DFT results

- alpha-Ge, substitutional N dopant adjacent to O in an interstitial position, at the measured lattice, charge 0, spin 1/2, about C1 symmetry, nucleus: Ge with 4 Ge at 2.45 Å, 4.01 Å from the atom with the most spin: HSE06 (remark: the isotropic part lacks core polarization) principal ⁷³Ge hyperfine value (smallest in size) -15.0 MHz, principal ⁷³Ge hyperfine value (middle in size) -15.5 MHz, principal ⁷³Ge hyperfine value (largest in size) -21.1 MHz
- tetragonal GeO2, Ge-site Tc, charge -1, spin 1, about D2h symmetry, nucleus: Ge with 6 O at 1.84 to 1.92 Å, 3.46 Å from the atom with the most spin, mean of 4 alike: HSE06 (remark: the isotropic part lacks core polarization) principal ⁷³Ge hyperfine value (smallest in size) -4.86 MHz, principal ⁷³Ge hyperfine value (middle in size) -4.90 MHz, principal ⁷³Ge hyperfine value (largest in size) -5.45 MHz